Computed values

Compound & Symmetry & Method & Lowest optical-branch frequency at the BZ center (negative for an imaginary mode) [cm⁻¹] \\
\hline
Nb3CN & R3m, No. 160 & PET-OMat-S (machine-learned potential) & 90.31 \\